First-principles data

B2 MgSc in #221, neutral Mg(Sc) center, 32-atom simulation cell by r2SCAN → density of states N(E) averaged over approximately EF ± 0.4 eV 0.968 states/eV per atom